Relaxed structures from a DFT study of CH3CH2I adsorbed on Mo(110) precovered with 10.7 O per nm²

They can include metastable forms and reference structures, such as a clean host or a free molecule. Learned potentials proposed many of the starting structures, and made any amorphous part.

A slab (C2H5IMo64O12), relaxed in rev-vdW-DF2 with the first 32 atoms held:
84
Lattice="10.9074 0 0 -3.6358 10.2836 0 0 0 25" pbc="T T F"
Mo 0 0 6
Mo 2.727 0 6
Mo 5.454 0 6
Mo 8.181 0 6
Mo -0.909 2.571 6
Mo 1.818 2.571 6
Mo 4.545 2.571 6
Mo 7.272 2.571 6
Mo -1.818 5.142 6
Mo 0.909 5.142 6
Mo 3.636 5.142 6
Mo 6.363 5.142 6
Mo -2.727 7.713 6
Mo 0 7.713 6
Mo 2.727 7.713 6
Mo 5.454 7.713 6
Mo 0.909 1.285 8.226
Mo 3.636 1.285 8.226
Mo 6.363 1.285 8.226
Mo 9.089 1.285 8.226
Mo 0 3.856 8.226
Mo 2.727 3.856 8.226
Mo 5.454 3.856 8.226
Mo 8.181 3.856 8.226
Mo -0.909 6.427 8.226
Mo 1.818 6.427 8.226
Mo 4.545 6.427 8.226
Mo 7.272 6.427 8.226
Mo -1.818 8.998 8.226
Mo 0.909 8.998 8.226
Mo 3.636 8.998 8.226
Mo 6.363 8.998 8.226
Mo 2.681 0.005 10.441
Mo 2.734 7.701 10.444
Mo 8.138 0 10.486
Mo -0.853 2.549 10.46
Mo 1.867 2.546 10.469
Mo 7.316 2.536 10.497
Mo 4.588 2.561 10.462
Mo -1.735 5.146 10.453
Mo 0.991 5.13 10.461
Mo 3.716 5.139 10.471
Mo 6.444 5.149 10.457
Mo -2.709 7.723 10.464
Mo 0.024 7.711 10.456
Mo 5.467 7.714 10.487
Mo 1.763 10.282 10.521
Mo 7.231 10.275 10.453
Mo -1.909 8.883 12.648
Mo 0.795 8.93 12.617
Mo 0.523 1.192 12.687
Mo 3.31 1.184 12.734
Mo 0.443 3.827 12.685
Mo 3.138 3.846 12.679
Mo 8.612 3.842 12.668
Mo 5.86 3.895 12.658
Mo -0.768 6.311 12.657
Mo 7.419 6.348 12.719
Mo 1.929 6.39 12.729
Mo 4.676 6.364 12.742
Mo 3.557 8.882 12.673
Mo 6.301 8.915 12.681
Mo 8.734 1.171 12.827
Mo 5.974 1.279 12.822
O 1.819 2.503 13.679
O 10.028 2.482 13.69
O 4.58 2.553 13.716
O 7.26 2.73 13.726
O 7.316 0.216 13.89
O 0.543 5.448 13.911
O 3.278 5.44 13.925
O 6.03 5.452 13.945
O 8.781 5.452 13.902
O 7.655 8.022 13.893
O 2.086 8.066 13.892
O 4.928 8.059 13.896
I -0.512 9.899 15.182
H 2.029 9.186 15.819
H 5.78 1.463 15.91
C 1.38 9.787 16.466
C 5.506 0.882 16.801
H 1.002 9.205 17.314
H 6.424 0.772 17.406
H 4.781 1.459 17.39

A slab (C2H5IMo64O12), relaxed in rev-vdW-DF2 with the first 32 atoms held:
84
Lattice="10.9074 0 0 -3.6358 10.2836 0 0 0 25" pbc="T T F"
Mo 0 0 6
Mo 2.727 0 6
Mo 5.454 0 6
Mo 8.181 0 6
Mo -0.909 2.571 6
Mo 1.818 2.571 6
Mo 4.545 2.571 6
Mo 7.272 2.571 6
Mo -1.818 5.142 6
Mo 0.909 5.142 6
Mo 3.636 5.142 6
Mo 6.363 5.142 6
Mo -2.727 7.713 6
Mo 0 7.713 6
Mo 2.727 7.713 6
Mo 5.454 7.713 6
Mo 0.909 1.285 8.226
Mo 3.636 1.285 8.226
Mo 6.363 1.285 8.226
Mo 9.089 1.285 8.226
Mo 0 3.856 8.226
Mo 2.727 3.856 8.226
Mo 5.454 3.856 8.226
Mo 8.181 3.856 8.226
Mo -0.909 6.427 8.226
Mo 1.818 6.427 8.226
Mo 4.545 6.427 8.226
Mo 7.272 6.427 8.226
Mo -1.818 8.998 8.226
Mo 0.909 8.998 8.226
Mo 3.636 8.998 8.226
Mo 6.363 8.998 8.226
Mo -0.865 2.544 10.445
Mo 1.829 2.57 10.442
Mo -3.616 10.278 10.444
Mo 7.317 2.531 10.496
Mo 4.555 2.55 10.486
Mo -1.767 5.106 10.477
Mo 3.661 5.138 10.48
Mo 6.404 5.106 10.492
Mo 0.923 5.155 10.46
Mo -2.694 7.693 10.463
Mo 0.012 7.707 10.471
Mo 2.729 7.713 10.477
Mo 5.48 7.694 10.466
Mo -0.912 10.268 10.468
Mo 1.827 10.266 10.472
Mo 4.556 10.254 10.462
Mo 0.879 1.305 12.649
Mo 3.673 1.351 12.65
Mo 7.352 6.236 12.647
Mo 6.423 8.811 12.636
Mo -1.826 9.01 12.644
Mo 9.124 1.008 12.691
Mo 6.442 1.207 12.732
Mo 8.375 3.645 12.723
Mo 5.606 3.78 12.741
Mo 0.237 3.937 12.699
Mo 2.841 3.906 12.653
Mo 4.631 6.357 12.744
Mo -0.888 6.451 12.746
Mo 1.917 6.453 12.717
Mo 3.689 8.883 12.726
Mo 0.923 9.033 12.741
O -0.838 2.516 13.709
O 7.761 0.251 13.931
O 4.933 0.407 13.898
O 6.923 2.839 13.918
O 4.078 2.942 13.882
O 5.975 5.43 13.913
O 8.678 5.362 13.855
O 0.48 5.498 13.909
O 3.201 5.471 13.915
O 5.092 8.004 13.909
O -0.535 8.102 13.88
O 2.238 8.094 13.942
I 1.065 0.065 15.197
H 3.455 1.28 15.711
H 0.395 9.104 16.036
C 2.902 0.638 16.404
C 0.007 9.701 16.87
H 2.43 1.228 17.2
H -0.606 9.06 17.518
H 0.876 10.044 17.46

A slab (C2H5IMo64O12), relaxed in rev-vdW-DF2 with the first 32 atoms held:
84
Lattice="10.9074 0 0 -3.6358 10.2836 0 0 0 25" pbc="T T F"
Mo 0 0 6
Mo 2.727 0 6
Mo 5.454 0 6
Mo 8.181 0 6
Mo -0.909 2.571 6
Mo 1.818 2.571 6
Mo 4.545 2.571 6
Mo 7.272 2.571 6
Mo -1.818 5.142 6
Mo 0.909 5.142 6
Mo 3.636 5.142 6
Mo 6.363 5.142 6
Mo -2.727 7.713 6
Mo 0 7.713 6
Mo 2.727 7.713 6
Mo 5.454 7.713 6
Mo 0.909 1.285 8.226
Mo 3.636 1.285 8.226
Mo 6.363 1.285 8.226
Mo 9.089 1.285 8.226
Mo 0 3.856 8.226
Mo 2.727 3.856 8.226
Mo 5.454 3.856 8.226
Mo 8.181 3.856 8.226
Mo -0.909 6.427 8.226
Mo 1.818 6.427 8.226
Mo 4.545 6.427 8.226
Mo 7.272 6.427 8.226
Mo -1.818 8.998 8.226
Mo 0.909 8.998 8.226
Mo 3.636 8.998 8.226
Mo 6.363 8.998 8.226
Mo 7.281 2.575 10.423
Mo -1.78 5.164 10.441
Mo 1.816 10.273 10.428
Mo 8.155 0.007 10.515
Mo 1.865 2.533 10.495
Mo 4.594 2.528 10.47
Mo -0.899 2.554 10.477
Mo 0.961 5.12 10.478
Mo 3.706 5.091 10.502
Mo 6.406 5.138 10.478
Mo 0.017 7.705 10.454
Mo 2.765 7.688 10.458
Mo 5.472 7.703 10.48
Mo 8.176 7.721 10.482
Mo -0.923 10.255 10.453
Mo 7.272 10.269 10.471
Mo 9.02 1.36 12.606
Mo 0.922 8.809 12.613
Mo 3.587 8.953 12.637
Mo 3.59 1.004 12.661
Mo 6.197 1.186 12.731
Mo 3.007 3.653 12.747
Mo 0.184 3.852 12.656
Mo 5.784 3.863 12.687
Mo 8.458 3.971 12.67
Mo 1.933 6.273 12.662
Mo -0.802 6.395 12.714
Mo 7.379 6.432 12.739
Mo -1.804 8.911 12.737
Mo 6.342 9.016 12.744
Mo 0.865 1.262 12.752
Mo 4.61 6.389 12.763
O 7.491 2.502 13.708
O 4.519 2.555 13.726
O 2.212 0.285 13.93
O 10.254 0.448 13.904
O 1.418 2.892 13.878
O 0.542 5.443 13.874
O 3.231 5.368 13.885
O 5.968 5.459 13.929
O -0.397 8.03 13.918
O 4.891 8.07 13.885
O 7.661 8.086 13.944
O 8.719 5.49 13.953
I 2.536 9.975 15.203
H 8.778 0.348 15.627
H 5.055 8.203 16.33
C 4.443 10.279 16.394
H 7.779 0.805 17.067
C 4.847 8.994 17.062
H 5.782 9.185 17.618
H 4.097 8.64 17.782

A slab (C2H5IMo64O12), relaxed in rev-vdW-DF2 with the first 32 atoms held:
84
Lattice="10.9074 0 0 -3.6358 10.2836 0 0 0 25" pbc="T T F"
Mo 0 0 6
Mo 2.727 0 6
Mo 5.454 0 6
Mo 8.181 0 6
Mo -0.909 2.571 6
Mo 1.818 2.571 6
Mo 4.545 2.571 6
Mo 7.272 2.571 6
Mo -1.818 5.142 6
Mo 0.909 5.142 6
Mo 3.636 5.142 6
Mo 6.363 5.142 6
Mo -2.727 7.713 6
Mo 0 7.713 6
Mo 2.727 7.713 6
Mo 5.454 7.713 6
Mo 0.909 1.285 8.226
Mo 3.636 1.285 8.226
Mo 6.363 1.285 8.226
Mo 9.089 1.285 8.226
Mo 0 3.856 8.226
Mo 2.727 3.856 8.226
Mo 5.454 3.856 8.226
Mo 8.181 3.856 8.226
Mo -0.909 6.427 8.226
Mo 1.818 6.427 8.226
Mo 4.545 6.427 8.226
Mo 7.272 6.427 8.226
Mo -1.818 8.998 8.226
Mo 0.909 8.998 8.226
Mo 3.636 8.998 8.226
Mo 6.363 8.998 8.226
Mo 5.405 0.004 10.446
Mo -1.737 5.145 10.445
Mo 0.989 5.148 10.449
Mo 3.717 5.139 10.448
Mo -2.72 7.703 10.431
Mo 0.021 7.712 10.446
Mo 2.758 7.706 10.448
Mo 5.468 7.715 10.445
Mo 10.873 0.005 10.511
Mo -0.867 2.536 10.502
Mo 1.866 2.533 10.506
Mo 4.595 2.561 10.457
Mo 7.306 2.556 10.467
Mo 6.437 5.145 10.476
Mo -0.945 10.276 10.488
Mo 4.492 10.274 10.518
Mo 8.563 3.87 12.647
Mo 0.881 8.838 12.588
Mo -1.891 8.899 12.642
Mo 5.986 1.194 12.734
Mo 3.14 3.848 12.67
Mo 5.828 3.85 12.675
Mo 0.385 3.894 12.654
Mo 1.938 6.321 12.657
Mo -0.832 6.396 12.723
Mo 4.638 6.409 12.716
Mo 7.385 6.37 12.679
Mo 6.355 8.871 12.679
Mo 3.519 8.957 12.652
Mo 3.204 1.213 12.82
Mo 8.659 1.262 12.799
Mo 0.455 1.283 12.968
O 4.512 2.504 13.692
O 7.277 2.545 13.713
O -0.935 2.687 13.736
O 1.754 2.705 13.749
O 1.861 0.18 13.89
O 9.962 0.17 13.926
O 0.56 5.513 13.903
O 3.256 5.476 13.907
O 6.015 5.471 13.89
O 8.691 5.475 13.918
O -0.503 8.087 13.862
O 4.883 8.063 13.865
I 2.388 9.943 15.207
H 8.23 1.146 15.784
H 5.4 9.023 16.097
C 7.746 0.439 16.468
C 4.976 9.588 16.936
H 7.198 0.97 17.254
H 5.818 10.017 17.509
H 4.435 8.899 17.598

A slab (Mo64O12), relaxed in rev-vdW-DF2 with the first 32 atoms held:
76
Lattice="10.9074 0 0 -3.6358 10.2836 0 0 0 25" pbc="T T F"
Mo 0 0 6
Mo 2.727 0 6
Mo 5.454 0 6
Mo 8.181 0 6
Mo -0.909 2.571 6
Mo 1.818 2.571 6
Mo 4.545 2.571 6
Mo 7.272 2.571 6
Mo -1.818 5.142 6
Mo 0.909 5.142 6
Mo 3.636 5.142 6
Mo 6.363 5.142 6
Mo -2.727 7.713 6
Mo 0 7.713 6
Mo 2.727 7.713 6
Mo 5.454 7.713 6
Mo 0.909 1.285 8.226
Mo 3.636 1.285 8.226
Mo 6.363 1.285 8.226
Mo 9.089 1.285 8.226
Mo 0 3.856 8.226
Mo 2.727 3.856 8.226
Mo 5.454 3.856 8.226
Mo 8.181 3.856 8.226
Mo -0.909 6.427 8.226
Mo 1.818 6.427 8.226
Mo 4.545 6.427 8.226
Mo 7.272 6.427 8.226
Mo -1.818 8.998 8.226
Mo 0.909 8.998 8.226
Mo 3.636 8.998 8.226
Mo 6.363 8.998 8.226
Mo 7.272 2.57 10.434
Mo 1.811 10.271 10.415
Mo 8.169 0.003 10.499
Mo 1.862 2.536 10.492
Mo 4.583 2.528 10.457
Mo 10.002 2.555 10.487
Mo 0.962 5.122 10.487
Mo 3.706 5.096 10.5
Mo 6.402 5.138 10.478
Mo -1.786 5.157 10.454
Mo -2.73 7.719 10.479
Mo 0.018 7.706 10.461
Mo 2.76 7.7 10.464
Mo 5.481 7.696 10.471
Mo -0.919 10.256 10.457
Mo 7.275 10.267 10.475
Mo 0.947 8.837 12.64
Mo 3.576 8.978 12.582
Mo 3.61 1.007 12.661
Mo 6.226 1.217 12.667
Mo 0.889 1.27 12.742
Mo 9.013 1.335 12.653
Mo 3.019 3.658 12.743
Mo 0.175 3.853 12.662
Mo 5.75 3.914 12.688
Mo 8.458 3.975 12.707
Mo 1.923 6.291 12.663
Mo -0.799 6.408 12.721
Mo 7.38 6.448 12.737
Mo -1.794 8.913 12.732
Mo 6.334 9.016 12.745
Mo 4.599 6.405 12.762
O 7.544 2.412 13.695
O 4.603 2.509 13.695
O 2.229 0.286 13.917
O 10.285 0.45 13.872
O 1.432 2.902 13.865
O 0.538 5.443 13.875
O 3.224 5.378 13.874
O 5.971 5.483 13.925
O -0.37 8.035 13.914
O 4.833 8.115 13.862
O 7.664 8.095 13.934
O 8.719 5.499 13.951
